Simulation summary

ordered Ba0.5Sr0.5InGe in No. 164 / DFT-r2SCAN / shear modulus of elasticity 30.1 GPa / Young's modulus 72.5 GPa / Poisson ratio (ν) 0.21 / density 5.50 g/cm^3 / incompressibility K 39.8 GPa / universal anisotropy factor A_U 0.57